[r2SCAN+rVV10] a-HfO₂ (6.7 F/nm²), C atom (bonded to 3 H and Ga; C-Ga 1.94 Å) of intact adsorbed GaMe3, adsorbate coverage of 0.84 per nm² (remark: one small patch, and a learned potential made the glass; the surface is metastable, as it has a lower form): bond length C-H = 1.09 Å, height above the adsorbate-free surface's top heavy atom = -0.3 Å
[r2SCAN on HSE06 geometries] baddeleyite (ZrO₂), complex of Zr-site Mg and Zr-site Ti (MgZr–TiZr), charge -1, spin 1/2, about C1 symmetry, nucleus: O with 3 Zr at 2.06 to 2.22 Å, 2.62 Å from the atom with the most spin (remark: this charge is never the stable one): net spin on the atom (in its Voronoi cell) = 0.085 electrons
[r2SCAN] amorphous GaZnO_x (Ga/Zn = 1/5), Zn atom (bonded to 4 O; 3.61 Å from the defect) (the higher in coupling of 2 such) at an O vacancy holding one H (charge -1; as H on metal; the missing O was bonded to 4 Zn; nearest metals Zn at 1.9 Å, Zn at 2.0 Å, Zn at 2.1 Å, Zn at 2.2 Å and Zn at 3.4 Å) (remark: such values missed their lab check; a learned potential made the glass; it may ionize in a larger cell; metals trap two of the electrons, and in HSE06 such forms are almost never as stable as charge +1): quadrupole coupling C_Q of ⁶⁷Zn = 25.7 MHz, field-gradient asymmetry η = 0.85
[HSE06] cubic diamond (C), complex of substitutional N and substitutional S (NC–SC), charge +2, spin 1/2, about C3v symmetry, nucleus: C with 3 C at 1.52 to 1.53 Å and 1 S at 1.68 Å, 2.95 Å from the atom with the most spin, mean of 3 alike: isotropic ¹³C hyperfine coupling a = -6.59 MHz, axial ¹³C hyperfine coupling b (A∥ = a + 2b) = 1.43 MHz, net spin on the atom (in its Voronoi cell) = 0.005 electrons, net s spin on the atom (in its PAW sphere) = -0.001 electrons, net p spin on the atom (in its PAW sphere) = -0.007 electrons